Computed values

rMS-RPBEl run on Na2MgHgF6 (space group R3, rhombohedral), R3 order with 77% unlike pairs (remark: doubtful: it includes the strain energy of another functional's geometry) finished: energy relative to the R3 order with 100% unlike pairs = -2.116 meV/atom
DFT-PBEsol run on CuPN2 (space group I-42d, tetragonal), -2.4% uniaxial strain along [001], other dimensions held finished: hole mass (harmonic mean over directions) = 1.751 m_e, median energy of the optical transitions = 7.450 eV, energy relative to the unstrained cell = 6.419 meV/atom, uniaxial stress, positive in tension = -8.770 GPa
hybrid DFT (HSE06) run on Mn2IrCo2PtAl2 (space group P-4m2) finished: formation energy = -0.73 eV/atom
r2SCAN+rVV10 run on Zr4PbC2Se (space group P-6m2, hexagonal), on the lattice of Zr4SnC2Se finished: density of states within about 0.2 eV of the Fermi level = 0.334 states/eV per atom
optB86b-vdW+U+SOC run on GdOCl (space group P4/nmm, tetragonal), +3% uniaxial strain along [001], other dimensions held finished: largest spin moment on one atom = 6.803 μB, largest orbital moment on one atom, in size = 0.009 μB
vdW-DF-cx run on ZrMo2SnTe8 (space group P2/m, monoclinic), at 4 GPa finished: density of states within about 0.4 eV of the Fermi level = 0.641 states/eV per atom
rVV10 run on CrFeH (space group Pmma) finished: volume = 8.0 Å³/atom
PBEsol+D3(BJ) run on Mg2C3 (space group Pnnm, orthorhombic), at 12 GPa finished: hole mass (harmonic mean over directions) = 1.152 m_e
DFT (r2SCAN) run on CaPd2SiP (space group I4mm), +0.5% uniaxial strain along [100] finished: calculated band gap = 0.00 eV
HSE12s run on Ca8Te3SeCl8 (space group C2/m, monoclinic) finished: calculated smallest direct gap = 2.444 eV
hybrid DFT (HSE06) run on K6Fe2O5 (space group Cm, monoclinic), +1.6% uniaxial strain along [001], other dimensions held finished: calculated band gap = 2.64 eV
RPA@r2SCAN run on Al2PbZrO6 (space group R3, rhombohedral) finished: formation energy = -2.89 eV/atom